| Crystal | Space group | Case | Method | Remark | Calculated VBM–CBM gap [eV] |
|---|---|---|---|---|---|
| ordered In0.5Ga0.5Se | #187 | - | GW (G0W0 from PBE) | - | 1.12 |
| Sr2BiTaO6 | #38 | - | DFT (PBEsol) | - | 1.05 |
| orthorhombic CaHfO3 | - | +0.5% biaxial strain parallel to (100) | HSE06@PBE | - | 6.45 |
| CdMgSe2 | P3m1 | - | PBE0@PBE | - | 2.83 |
| ordered Mg0.5Zn0.5SnO2 | #129 | - | DFT-LDA | - | 1.29 |
| SnGe4SeTe4 | R3m | - | HSEsol | - | 0.67 |
| InAl5N6 | #156 | -1.6% biaxial strain parallel to (0001) | HSE06@PBE | - | 2.62 |
| ordered Hf0.25Zr0.5Ti0.25O2 | #6 | +1% uniaxial deformation along [001], cell otherwise fixed | DFT-LDA | - | 3.36 |
| SnMgO2 | #99 | pressure: 4 GPa | LAK | - | 1.28 |
| ordered Hf0.25Zr0.25Ti0.5S2 | #6 | -3.6% biaxial strain parallel to (001) | GW (G0W0 from PBE) | doubtful: the step to a band edge, which was taken from another method's bands, may not hold here | 0.73 |
| Sn2Ge2Se3Te | Pm | +1.5% biaxial strain in the (001) plane | PBE+rVV10L | - | 0.53 |
| TaNbP2 | C2/m | - | DFT-LDA | - | 0.00 |